- β-Si3N4(0001) functionalized with 6.0 NH2 and 6.0 NH per square nanometer, reaction Al-N-H* + AlMe3 → Al-N-AlMe2* + CH4 (next cycle's ligand exchange; following N-H* + AlMe3 → N-AlMe2* + CH4 and then N-AlMe2* + NH3 → N-AlMe(NH2)* + CH4 and then N-AlMe(NH2)* + NH3 → N-Al(NH2)2* + CH4; the grafted Al is bonded to one N and two NH2 of the surface), 1.50 nm² cell: transition-state theory on RPBE//r2SCAN+rVV10 (remark: r2SCAN+rVV10 missed its lab check on barriers; other bonds change too) log10 of the number of barrier crossings per second per free site from the gas at 1 Torr and 400 °C -4.6, log10 surface reaction rate constant (s⁻¹, from the adsorbed state, 100 °C) -4.9, log10 surface reaction rate constant (s⁻¹, from the adsorbed state, 200 °C) -1.2, log10 surface reaction rate constant (s⁻¹, from the adsorbed state, 300 °C) 1.2, log10 surface reaction rate constant (s⁻¹, from the adsorbed state, 400 °C) 2.9
- 4H-SiC (P63mc), Sc on Si's site next to interstitial O, 4H polytype, charge 0, spin 1/2, on the quasi-cubic site of Si, about Cs symmetry, nucleus: Sc with 1 O at 2.03 Å and 5 C at 2.08 to 2.77 Å, part of the defect, 2.42 Å from the atom with the most spin: hybrid DFT (HSE06) (remark: transition-metal guests' couplings missed their lab check) ⁴⁵Sc principal hyperfine coupling constant (smallest in magnitude) -13.1 MHz, ⁴⁵Sc A-tensor principal component of intermediate magnitude -25.4 MHz, largest-magnitude principal ⁴⁵Sc HFCC -33.6 MHz, core-polarization contribution to the ⁴⁵Sc isotropic hyperfine coupling constant -8.76 MHz
- glassy In2O3, O atom (neighbours In at 2.07 Å (which has 5 O), In at 2.15 Å (5 O), In at 2.21 Å (6 O), In at 2.30 Å (6 O)), defect-free, quenched sample 5: LAK ΔSCF on r2SCAN geometries (remark: not checked against measurements; a learned potential made the glass) E_B(O 1s) − ⟨E_B(O 1s, defect-free film)⟩ 0.22 eV
- hydroxylated α-Al2O3(0001), with 15.3 bridging OH per nm², reaction O-H* + Ga(NMe2)3 → O-Ga(NMe2)2* + HNMe2 (first ligand exchange), 1.37 nm² cell: rev-vdW-DF2//r2SCAN+rVV10 (remark: r2SCAN+rVV10 missed its lab check on barriers; a lower path may exist) activation energy E_a measured from the adsorbed state 0.60 eV, transition-state energy relative to the separated reactants -0.95 eV